First-principles data

crystal & symmetry & case & theory & remark & result \\
\hline
hydroxyl-covered (0001) face of alpha-Al$_{2}$O$_{3}$ bearing 15.3 bridged OH groups per square nanometre & - & O atom (in a molecule with no bond to the surface; bonded to C; accepting 2 H bonds from O) of intact adsorbed benzaldehyde, areal coverage of 0.73 per square nanometer & r2SCAN ΔSCF on r2SCAN+rVV10 geometries & its lab check passed, but had no case like this; less sure, as electrons probably drifted into a level that the hole pulls down & core-level O 1s binding energy (from the vacuum level of the adsorbate-free surface, calibrated to one measured line) 536.29 eV; core-level O 1s binding-energy shift (relative to the substrate's own line) 2.05 eV; final-state (screening) part of the O 1s shift (relative to the substrate's own line) -0.09 eV \\
wurtzite AlN & P63mc & Pt on Al's site, charge +1, spin 1, about C3v symmetry, nucleus: Pt with 4 N at 2.03 to 2.05 Å, part of the defect and with the most spin & HSE & - & net spin on the atom (in its Voronoi cell) 0.900 electrons; net s spin on the atom (in its PAW sphere) -0.003 electrons; net p spin on the atom (in its PAW sphere) 0.039 electrons; net d spin on the atom (in its PAW sphere) 0.731 electrons \\
amorphous indium-zinc oxide (1:3 In:Zn) & - & 54 Zn atoms, quenched sample no. 6, free of defects & LAK on r2SCAN geometries & such values missed their lab check; a learned potential made the glass & mean size of the quadrupole coupling C_Q of ⁶⁷Zn (over all) 21.8 MHz; mean size of the quadrupole coupling C_Q of ⁶⁷Zn (over the 49 bonded to 4 O) 20.4 MHz; mean size of the quadrupole coupling C_Q of ⁶⁷Zn (over the 3 bonded to 5 O) 22.2 MHz \\
Ni$_{2}$Si deposition via 2 Ni(PF$_{3}$)$_{4}$(g) + 4 SiHCl$_{3}$(g) → Ni$_{2}$Si(s) + 3 SiCl$_{4}$(g) + 8 PF$_{3}$(g) + 2 H$_{2}$(g) & - & - & RPBE//rev-vdW-DF2 & this method missed its lab check, putting depositions too far uphill & electronic reaction energy 1.67 eV; reaction free energy with each gas at 1 bar (200 °C) -3.76 eV; reaction free energy with each gas at 1 bar (300 °C) -4.77 eV; reaction free energy with each gas at 1 bar (400 °C) -5.76 eV \\
interstitial oxygen near the interface between amorphous HfO$_{2}$ and the underlying amorphous InGaZn$_{4}$O$_{7}$ & - & 0.5 Å into the amorphous InGaZn4O7 from interface 1, bonded to 1 Ga + 1 In + 2 Zn at charge 0, bonded to 1 Ga + 1 In + 2 Zn at charge -2 & HSE & one site in one model; includes a wider rearrangement of the stack; the defect moves or rebonds away from this site; this method missed its lab check & effective correlation energy U (charge -1) -0.56 eV \\
ordered Mg$_{0.25}$Zn$_{0.75}$Se & P$\bar{4}$3m, #215 & vanadium incorporated on the Mg sublattice, ordered alloy, elemental reference states for all atomic chemical potentials & rev-vdW-DF2 with HSE06 band edges & not checked against measurements & formation energy with Fermi level in mid gap 2.04 eV; most stable charge with Fermi level in mid gap 1 e \\
Al$_{2}$La & Fd$\bar{3}$m, #227 & chemical (antisite) disorder, LRO parameter 0.01, ordered = 1, random = 0, no phonons, orientation-averaged & LDA + Kubo-Greenwood on PBEsol geometries & not checked against measurements; the lattice partly rebuilt itself on relaxing; a cell changed shape, which a film might not allow; not fully relaxed & residual resistivity 150 μΩ cm \\
amorphous In-Zn oxide (In:Zn = 2:1) & - & O atom (bonded to 1 In and 2 Zn; 2.99 Å from the defect) at an O vacancy (charge +2; the missing O was bonded to 4 In; nearest metals In at 2.3 Å, In at 2.4 Å, In at 2.5 Å, In at 2.8 Å and Zn at 3.4 Å) & r²SCAN & such values missed their lab check; a learned potential made the glass & quadrupole coupling C_Q of ¹⁷O 6.15 MHz; field-gradient asymmetry η 0.73 \\
0/−1 couple [MoO$_{2}$F(OH)(H$_{2}$O)$_{2}$]/[MoOF(OH)$_{3}$(H$_{2}$O)]⁻ in water & - & - & ωB97M-V/C-PCM//B3LYP-D4 with no outer waters and a literature proton hydration energy & the same calculation in ωB97M-V/SMD missed its lab check & standard reduction potential vs SHE 0.07 V \\
N on O's site near the interface of amorphous SiO2 on amorphous InGaZnO4 & - & 1.3 Å into the amorphous InGaZnO4 from interface 1, at a site bonded to 1 Ga + 2 In & TASK & one site in one model; a metastable level in HSE06; includes a wider rearrangement of the stack; not converged with the cell's size; an unsure charge correction; the same calculation in HSE06 missed its lab check & transition level above valence band of amorphous InGaZnO4 (+4/+3) 1.46 eV \\
amorphous phase of ZrSiO$_{4}$ & - & reaction Zr-O + NH3 → Zr-NH2 + H-O of one molecule with one Zr-O bond, at one 1.93 Å bond selected for low transition-state and product energies, attacked Zr coordinated by 7 O, leaving O by 2 Zr, Zr–O–Zr angle 116° & PBE0-D3(BJ) on r2SCAN+rVV10 geometries & a learned potential made the glass; the attacked bond doesn't fully break & calculated gap of the cell at Γ (at the transition state) 6.05 eV; calculated gap of the cell at Γ (in the product) 6.01 eV \\
ordered Ga$_{0.25}$Al$_{0.75}$P & P$\bar{4}$3m, #215 & Cl$_{P}$, ordered alloy & HSE & a further charge may be stable & highest stable charge 2 e; lowest stable charge 0.00 e \\
reaction Ir(MeCp)(cod)* → Ir(cyclo[C(CH2)CHCHCHCH])(cod)* + H* on Ir(111) precovered with 5.6 NH per nm² & - & 1.61 nm² cell, cod: 1,5-cyclooctadiene & harmonic transition-state theory on optB88-vdW//rev-vdW-DF2 & the same calculation in rev-vdW-DF2 missed its lab check on clean surfaces' barriers; the layer has a lower arrangement that the search missed; the barrier may be too high, as the path starts above the reactants' lowest state; the search may have missed a lower arrangement of the layer; may be too fast, as any rise to the separated fragments isn't counted & log10 of the forward rate constant in s⁻¹ (200 °C) -0.7; log10 of the forward rate constant in s⁻¹ (300 °C) 1.7; log10 of the forward rate constant in s⁻¹ (400 °C) 3.3 \\
otherwise H-saturated Ge(110) & - & reaction GeH3* + H* → GeH2* + H2(g) (elimination from an adsorbed fragment; the group's H leaves with the other site's H) at two bonded surface atoms (Ge-GeH3 and Ge-H), 1.36 nm² surface cell & HSE06-D3(BJ)//r2SCAN+rVV10 with a ωB97M-V cluster correction & not checked against measurements; other bonds change too & reverse barrier (from the adsorbed products) 0.42 eV \\
hydrogen-passivated Si(100)-2×1 surface with one hydrogen atom on each dimer atom & - & etch step (*Si)2(*SiH)SnH + H2O2(g) → (*Si)2SnH(OH) + *SiH(OH) (H2O2 breaking the Sn-Si dimer bond; Sn in place of the reacting Si atom), 1.18 nm² surface cell & HSE06-D3(BJ)//r2SCAN+rVV10 & its k-points omit Γ, so the gap may be too wide & calculated gap of the thin slab with its surface states (before the step) 2.08 eV; highest occupied level of the slab (before the step, relative to vacuum) -5.39 eV; lowest unoccupied level of the slab (before the step, relative to vacuum) -3.31 eV; calculated gap of the thin slab with its surface states (at the transition state) 0.88 eV; calculated gap of the thin slab with its surface states (with the products adsorbed) 2.11 eV \\
monoclinic Ga$_{2}$O$_{3}$ & - & V$_{Ga}$–F$_{O}$ center, mean bond lengths 1.84 Å to the 4 O neighbours of the Ga site and 1.91 Å to the 3 Ga neighbours of the O site, net magnetization 1 μB at charge -1 and 0 μB at charge -2, metastable configuration of charge -1 & r²SCAN & the host also self-traps holes; from an extrapolated curve; such barriers missed their lab check, and real ones can be far lower & classical capture barrier from the configuration-coordinate curves (hole capture at charge -2) 0.02 eV; Marcus capture barrier (hole capture at charge -2) 0.00 eV \\
zinc-blende Si$_{0.5}$Ge$_{0.5}$ & - & Ta$_{Si}$, an ordered alloy, charge 0, spin 1/2, about D2d symmetry, nucleus: Ta with 4 Ge at 2.53 Å, part of the defect and with the most spin & HSE & transition-metal guests' couplings missed their lab check; much of the isotropic part may be the PAW potential's error; the PAW potential made test molecules' isotropic parts too large; the orbital term is left out, and may be large; the isotropic part lacks core polarization; in a test radical the isotropic part was over 25% off the all-electron value & isotropic ¹⁸¹Ta hyperfine coupling a -113 MHz \\
bare MgO(100) & - & one impact of a neutral 25 eV Ar atom, incident along the normal, aimed at a point 0.1 Å from the highest atom, which is O, on a line that passes 0.09 Å from O at the top and 0.10 Å from Mg 2.1 Å below the top, slab at 0 K, depths below the host's highest atom, negative above it & r2SCAN molecular dynamics & the total energy wasn't well conserved; one trajectory, not a mean & kinetic energy of the projectile (at 59.8 fs) 1.54 eV; kinetic energy of the projectile (at 81.1 fs) 2.37 eV; kinetic energy of the projectile (at 98.6 fs) 2.73 eV; kinetic energy of the projectile (at 116.4 fs) 3.16 eV; kinetic energy of the projectile (at 131.4 fs) 3.51 eV; kinetic energy of the projectile (at 146.4 fs) 3.59 eV \\
bare Mo(110) & - & band of the Si-H stretch of SiH bonded to four Mo (one mode per cell) at the reacting site after the step SiH2* → SiH* + H* (earlier: SiH4 dissociates at its bond to H, then the fragment gives H to the face), 1.1 nm² cell & rev-vdW-DF2 & the product may have lower forms & mean length of the stretching bonds 1.503 Å \\
Al$_{2}$O$_{3}$ on the cation-terminated (001) face of In$_{0.5}$Ga$_{0.5}$As & - & Al atom (bonded to 4 O at 1.75 to 1.80 Å; 2.0 Å from the defect's centre; 3.4 Å into the amorphous Al2O3 from the interface) at an O vacancy (charge +2; 1.7 Å into the amorphous Al2O3 from the interface) in a stack & HSE & one small model of the interface; the alloy is an ordered stand-in & intrinsic-atomic-orbital (IAO) charge of Al (ground state) 1.33 e \\
BN & P6$_{3}$mc, #186 & wurtzite, (0001)[1$\bar{1}$00] shear, all other stress components relaxed & r²SCAN & past the first instability in r2SCAN & distance between the B-N neighbours that the load stretches most (at 28% shear strain) 1.742 Å; distance between the B-N neighbours that the load stretches most (at 31.5% shear strain) 1.782 Å; distance between the B-N neighbours that the load stretches most (at 32.4% shear strain) 1.792 Å \\
cyclo[C(O)CH$_{2}$CH$_{2}$CCHCH$_{2}$CH$_{2}$CH]_ads → cyclo[C(O)CCH$_{2}$CH$_{2}$CHCCH$_{2}$CH$_{2}$]_ads + H_ads at the platinum (111) surface & - & - & harmonic transition-state theory on optB88-vdW//rev-vdW-DF2 & the same calculation in rev-vdW-DF2 missed its lab check on barriers & log10 of the forward rate constant in s⁻¹ (200 °C) 7.5; log10 of the forward rate constant in s⁻¹ (300 °C) 8.4; log10 of the forward rate constant in s⁻¹ (400 °C) 9.1; log10 of the backward rate constant in s⁻¹ (300 °C, per site at unit coverages) 7.5 \\
gas-phase ion-pair formation e⁻ + Te(SMe)2 → Te(SMe)⁻ + SMe⁺ (rearranged) + e⁻ & - & - & r2SCAN-D4//ωB97X-D3(BJ) & not checked against measurements & thermochemical threshold energy at 0 K 8.20 eV \\
amorphous InGaZnO$_{4}$ with 6.9 OH groups/nm² & - & C atom (in C6H17HfN2O; bonded to 3 H and N; C-N 1.47 Å) of the adsorbed product of the step O-Hf(NEtMe)3* + H2O → O-Hf(NEtMe)2(OH)* + HNEtMe (earlier: Hf(NEtMe)4 binds at O-H and loses NEtMe as HNEtMe), areal coverage of 0.86 per square nanometer & r2SCAN on r2SCAN+rVV10 geometries & one small patch, and a learned potential made the glass; the surface is metastable, as it has a lower form; the product may have lower forms & Bader charge of C (ground state) 0.36 e; Bader charge of C (with the core hole, counting its charge) -0.79 e; adsorbate's gain of Bader electrons with the core hole (which overstates the charge transfer) 0.17 \\
the reaction H2* → 2 H* on Al-terminated Al3Ta(110) precovered with 6.5 I per nm² & - & 1.4 nm² cell & r2SCAN+rVV10//rev-vdW-DF2 & not checked against measurements; the surface itself rearranges; the layer rearranges into a lower form than its reference; the layer has a lower arrangement that the search missed & reaction energy (each species adsorbed separately) -0.44 eV \\
zinc-blende ZnSe & F-43m & Li on Zn's site next to a vacancy of Se, charge +1, C3v symmetry & RPBE at r2SCAN's lattice & the structure may be metastable in r2SCAN & mean distance from Li to 3 Se neighbours (for the defect's Li, 64-site cell, one k-point) 2.396 Å \\
gaseous Ge(OEt)2 & - & name: diethoxogermanium & binary-encounter-Bethe (BEB) theory on G0W0 levels//ωB97X-D3(BJ) & not checked against measurements & total electron-impact ionization cross section at 10 eV 0.0329 Å²; total electron-impact ionization cross section at 12 eV 0.637 Å²; total electron-impact ionization cross section at 15 eV 2.42 Å²; total electron-impact ionization cross section at 20 eV 6.49 Å²; total electron-impact ionization cross section at 30 eV 12.5 Å²; total electron-impact ionization cross section at 50 eV 17.6 Å² \\
amorphous Al2O3 between W(110) electrodes with 6.2 more O per nm² & - & O atom (bonded to 1 Al at 1.84 Å and 3 W at 2.10 to 2.21 Å; 3.3 Å from the defect's centre; 1.3 Å outside the electrode's outer plane) at an O vacancy (1.4 Å outside the electrode's outer plane) in a stack & r²SCAN & one small model of the interface; the stack has a lower, rebuilt form & Bader charge of O (ground state) -1.41 e \\
adsorbed SiH$_{2}$Cl on the mixed Ru/Si-terminated (110) surface of CsCl-type RuSi with a precoverage of 7.2 Cl atoms per nm² & - & surface cell area 0.97 nm² & rev-vdW-DF2 & - & shortest bond from adsorbate Si to surface Ru 2.42 Å; shortest bond from adsorbate Si to surface Si 2.65 Å; shortest bond from adsorbate H to surface Ru 1.68 Å; longest Si-H bond length within the adsorbate 1.75 Å; Si-Cl bond length within the adsorbate 2.07 Å \\
WSi$_{2}$ & I4/mmm, #139 & C bound to the W vacancy, carbon with 5 Si in its first coordination shell & r²SCAN & not checked against measurements & binding energy of interstitial C to the vacancy (positive if they attract, without zero-point energy) 1.97 eV; binding energy of interstitial C to the vacancy (positive if they attract, with zero-point energy) 1.98 eV \\
reaction Ni(dmap)2* → Ni(CH3N(CH3)CHCH(CH3)O)(dmap)* + H* on Ni/Si-terminated NiSi(111) precovered with 1.3 dmap per nm² & - & 1.54 nm² cell, dmap: 1-dimethylamino-2-propoxide & RPBE//rev-vdW-DF2 & the clean surface was searched harder than the layer; further bonds break past the saddle & energy of the transition state less that on the clean surface, both relative to the gas -0.13 eV \\
vanadium interstitial in amorphous Ti$_{38}$B$_{25}$N$_{37}$ & - & initial guess: largest voids, structure relaxed, mean across sites & r²SCAN & this method missed its lab check; a learned potential made the glass; the glass settled further at some sites; single hops understate the barrier to diffusion & barrier of the easiest single hop 2.06 eV; solution energy at the easiest hop's saddle (against bulk V) 1.34 eV \\